crystal & space group & case & functional & remark & result \\
\hline
Sr-Mg-Pt-Ga compound Sr$_2$MgPt$_4$Ga$_3$ & P$\bar{4}$m2 & v$_{\mathrm{Ga}}^{×}$ center (8-fold site), 40-atom cell & HSE06 & - & near-Fermi-level density of states (DOS, window half-width ≈ 0.4 eV) 0.341 states/eV per atom \\
V-Au compound V$_5$Au & Cmmm & (100) face, 4.4 Å film & HISS & - & theoretical E$_g$ 0.00 eV \\
La-Ag-Zn compound LaAg$_2$Zn & R$\bar{3}$m & (11$\bar{2}$0) face, 9.1 Å film & HSE12+SOC & doubtful: it includes the strain energy of another functional's geometry & specific surface energy 0.92 J m-2 \\
ordered TaW$_{1.5}$Mo$_{0.5}$N$_3$ & P3m1 & v$_{\mathrm{N}}^{×}$ center (next to 4 W), 48-atom cell & OFR2 & - & near-Fermi-level density of states (DOS, window half-width ≈ 0.4 eV) 0.566 states/eV per atom \\